Calculated properties

1. N_O in a-InGaZnO₄ (cooling rate 3 K/ps), site: O, original bonds: O–In 2.06 Å, O–In 2.09 Å, O–In 2.10 Å: HISS (remark: a learned potential made the glass; not checked against measurements, and a related check on crystals missed; a single hole may be bound too weakly; one site in one model) U_eff 1.21 eV